Computed values

According to DFT (LDA), Ba/Ta co-substituted Hf0.5Zr0.5O2 (monoclinic, P21/c) with cation fractions of 6.25% and 12.5%, respectively (stress-free, Hf13Zr13Ta4Ba2O64 SQS supercell, one configuration) has a mean static permittivity (at fixed strain) of 21.1, a lowest principal static permittivity (at fixed strain) of 16.6, a middle principal static permittivity (at fixed strain) of 22.6 and a highest principal static permittivity (at fixed strain) of 23.9.
According to DFT-r2SCAN, ZrO2 (polar orthorhombic, No. 29) doped with Y and Nb on 6.25% and 6.25% of the cation sites respectively (stress-free, Zr28Y2Nb2O64 SQS supercell, one configuration) has a mean static permittivity (at fixed strain) of 27.0, a static permittivity along the long axis a (at fixed strain) of 22.5, a static permittivity along b (at fixed strain) of 29.3 and a static permittivity along the polar axis c (at fixed strain) of 29.1.
At the DFT-PBEsol level, rutile TiO2 with 1 Ti replaced by Sc and 1 by Sb in a supercell of 8 formula units (lowest arrangement found, stress-free, space group C2/m, the ideal rutile cell's axes a ≤ b, single domain at 0 K and fixed strain) (remark: the same calculation in r2SCAN+rVV10 missed its lab check; undoped rutile TiO2 comes out much too soft) shows a mean static permittivity of 137, a static permittivity along a of 76.5, a static permittivity along b of 76.5 and a static permittivity along c of 259.
According to DFT-PBEsol, the 8-formula-unit anatase TiO2 supercell with 1 Ge substituted for Ti (stress-free, space group P-42m, the ideal anatase cell's axes a ≤ b, single domain at 0 K and fixed strain) (remark: the same calculation in r2SCAN+rVV10 missed its lab check) has a mean static permittivity of 39.3, a static permittivity along a of 46.3, a static permittivity along b of 46.3 and a static permittivity along c of 25.4.
At the DFT (LDA) level, monoclinic P21/c ZrO2 with 18.8% cation-site Er doping and 4.69% of O sites vacant for charge compensation (stress-free, Zr26Er6O61 SQS supercell, one configuration) shows a mean static permittivity (at fixed strain) of 18.3, a lowest principal static permittivity (at fixed strain) of 16.3, a middle principal static permittivity (at fixed strain) of 18.7 and a highest principal static permittivity (at fixed strain) of 20.0.
According to DFT-PBEsol, tetragonal P42/nmc Hf0.5Zr0.5O2 with Mg substituting 6.25% of the cation sites and charge-compensating vacancies on 3.12% of the O sites (stress-free, Hf15Zr15Mg2O62 SQS supercell, one configuration) (remark: the same calculation in r2SCAN+rVV10 missed its lab check; the tetragonal cell is distorted, and is tetragonal only on average) has a mean static permittivity (at fixed strain) of 43.7, a lowest principal static permittivity (at fixed strain) of 21.8, a middle principal static permittivity (at fixed strain) of 40.3 and a highest principal static permittivity (at fixed strain) of 69.0.
According to DFT-PBEsol, rutile-structured TiO2 with 1 calcium substituted for titanium and 1 missing oxygen atom per 12 formula units (most stable configuration found, fully relaxed cell, P1 symmetry, parent rutile axes a ≤ b, monodomain response at 0 K and fixed strain) (remark: the same calculation in r2SCAN+rVV10 missed its lab check; the rutile cell is partly reconstructed; the rutile cell can't hold a distortion that may lower it; a very soft mode makes the permittivity uncertain along one axis; functionals disagree on whether it's polar; the cell is polar, so this may be a frozen ferroelectric's response; undoped rutile TiO2 comes out much too soft) has a mean static permittivity of 160, a static permittivity along a of 135, a static permittivity along b of 111 and a static permittivity along c of 233.
According to r2SCAN+rVV10 with PBEsol's Born charges and ε∞, anatase TiO2 with 2 B for Ti and 1 O vacancy in 8 formula units (lowest arrangement found, stress-free, space group P1, the ideal anatase cell's axes a ≤ b, single domain at 0 K and fixed strain) (remark: this method missed its lab check; the anatase cell is probably only metastable) has a mean static permittivity of 27.9, a static permittivity along a of 37.9, a static permittivity along b of 33.6 and a static permittivity along c of 12.3.
According to DFT-r2SCAN, P42/nmc ZrO2 containing 6.25 cation% Gd, 3.12 cation% Ti and compensating vacancies on 1.56% of O sites (stress-free, Zr29Gd2TiO63 SQS supercell, one configuration) (remark: the same calculation in r2SCAN+rVV10 missed its lab check) has a mean static permittivity (at fixed strain) of 41.2, a lowest principal static permittivity (at fixed strain) of 21.4, a middle principal static permittivity (at fixed strain) of 47.3 and a highest principal static permittivity (at fixed strain) of 54.9.
According to r2SCAN+rVV10, tetragonal (P42/nmc) ZrO2 with Al on 12.5% of the cation sites, Ti on 6.25% of the cation sites and compensating vacancies on 3.12% of the O sites (stress-free, one quasi-random Zr26Al4Ti2O62 cell) (remark: this method missed its lab check; the tetragonal cell is distorted, and is tetragonal only on average) has a mean static permittivity (at fixed strain) of 32.3, a lowest principal static permittivity (at fixed strain) of 20.1, a middle principal static permittivity (at fixed strain) of 36.9 and a highest principal static permittivity (at fixed strain) of 39.7.
At the DFT-r2SCAN level, P42/nmc Hf0.5Zr0.5O2 containing 6.25 cation% La, 6.25 cation% Sc and compensating vacancies on 3.12% of O sites (stress-free, Hf14Zr14La2Sc2O62 SQS supercell, one configuration) (remark: the same calculation in r2SCAN+rVV10 missed its lab check; the tetragonal cell is distorted, and is tetragonal only on average) shows a mean static permittivity (at fixed strain) of 33.7, a lowest principal static permittivity (at fixed strain) of 23.1, a middle principal static permittivity (at fixed strain) of 35.3 and a highest principal static permittivity (at fixed strain) of 42.6.
At the DFT (LDA) level, m-phase Hf0.5Zr0.5O2 (P21/c), uncompensated V_O site fraction 1.56% (polar-phase (001) in-plane lattice, ε∥ = -2%, this phase in its lowest-energy epitaxial orientation, single quasirandom Hf16Zr16O63 supercell) (remark: not checked against measurements) shows a mean static permittivity (at fixed strain) of 17.7, a static permittivity normal to the film (at fixed strain, with its long axis along the film's normal and its twofold axis in the film's plane) of 14.9, a mean optical permittivity of 5.39, a lowest principal static permittivity (at fixed strain) of 14.7, a middle principal static permittivity (at fixed strain) of 18.5 and a highest principal static permittivity (at fixed strain) of 20.0.